DFT results

Nb5Mo5Si6 (P1)
functional: HSE06
density of electronic states g(E) within roughly 0.4 eV on either side of the Fermi level: 0.438 states/eV per atom